First-principles data

Within r²SCAN+U+rVV10, LaBi₃Ni₄O₁₂ (P1) is found to have a shear modulus of 68 GPa and a Young's modulus of 176 GPa.